Task: estimate the hybrid DFT (HSE06) result for the Al-Al pair (Al_La–Al_La) in hexagonal La2O3 (charge +1, spin 1/2, about C1 symmetry, nucleus: La with 7 O at 2.35 to 2.81 Å, 2.81 Å from the atom with the most spin, mean of 2 alike) (remark: the isotropic part lacks core polarization).
Answer: isotropic HFCC for lanthanum-139 -11.1 MHz and anisotropic ¹³⁹La hyperfine coupling constant b (A∥ = a + 2b) -1.06 MHz